{"compound": "interstitial V in amorphous Ti38B25N37", "system": "relaxation started from the biggest holes in the network, averaged over sites", "method": "RPBE on r2SCAN geometries", "remark": "the same calculation in r2SCAN missed its lab check; a learned potential made the glass; the glass settled further at some sites; single hops understate the barrier to diffusion", "barrier of the easiest single hop [eV]": 1.91, "solution energy at the easiest hop's saddle (against bulk V) [eV]": 1.44}
{"compound": "interstitial B in amorphous W50Si20N30", "system": "relaxation started from the biggest holes in the network, averaged over sites", "method": "RPBE on r2SCAN geometries", "remark": "the same calculation in r2SCAN missed its lab check; a learned potential made the glass; the glass settled further at some sites; some hops end in hardly any well; single hops understate the barrier to diffusion", "barrier of the easiest single hop [eV]": 0.93, "solution energy at the easiest hop's saddle (against bulk B) [eV]": 1.10}
{"compound": "interstitial Zn in amorphous W39Si23N38", "system": "relaxation started from the biggest holes in the network, averaged over sites", "method": "DFT-r2SCAN", "remark": "this method missed its lab check; a learned potential made the glass; the glass settled further at some sites; single hops understate the barrier to diffusion", "barrier of the easiest single hop [eV]": 1.43}
{"compound": "an extra Pd atom in amorphous W64B20N16", "system": "relaxed from the largest voids, mean over sites", "method": "RPBE on r2SCAN geometries", "remark": "the same calculation in r2SCAN missed its lab check; a learned potential made the glass; other atoms move most in some hops; single hops understate the barrier to diffusion", "barrier of the easiest single hop [eV]": 1.53, "solution energy at the easiest hop's saddle (against bulk Pd) [eV]": 2.29}
{"compound": "interstitial Pd in amorphous Ti42Si8N50", "system": "relaxation started from the biggest holes in the network, averaged over sites", "method": "RPBE on r2SCAN geometries", "remark": "the same calculation in r2SCAN missed its lab check; a learned potential made the glass; the glass settled further at some sites; single hops understate the barrier to diffusion", "barrier of the easiest single hop [eV]": 1.41}
{"compound": "interstitial Sn in amorphous Ru50Zr50", "system": "relaxation started from the biggest holes in the network, averaged over sites", "method": "PBEsol on r2SCAN geometries", "remark": "the same calculation in r2SCAN missed its lab check; a learned potential made the glass; other atoms move most in some hops; single hops understate the barrier to diffusion", "barrier of the easiest single hop [eV]": 1.39}
{"compound": "interstitial P in amorphous Mo2C", "system": "relaxation started from the biggest holes in the network, averaged over sites", "method": "RPBE on r2SCAN geometries", "remark": "the same calculation in r2SCAN missed its lab check; a learned potential made the glass; single hops understate the barrier to diffusion", "barrier of the easiest single hop [eV]": 1.30, "solution energy at the easiest hop's saddle (against bulk P) [eV]": 1.13}
{"compound": "interstitial Zr in amorphous ZrB2", "system": "relaxation started from the biggest holes in the network, averaged over sites", "method": "RPBE on r2SCAN geometries", "remark": "the same calculation in r2SCAN missed its lab check; a learned potential made the glass; the glass settled further at some sites; single hops understate the barrier to diffusion", "barrier of the easiest single hop [eV]": 2.38, "solution energy at the easiest hop's saddle (against bulk Zr) [eV]": 2.95}
{"compound": "interstitial Be in amorphous Ti47N33O20", "system": "relaxation started from the biggest holes in the network, averaged over sites", "method": "DFT-r2SCAN", "remark": "this method missed its lab check; a learned potential made the glass; the glass settled further at some sites; single hops understate the barrier to diffusion", "barrier of the easiest single hop [eV]": 0.98, "solution energy at the easiest hop's saddle (against bulk Be) [eV]": 0.78}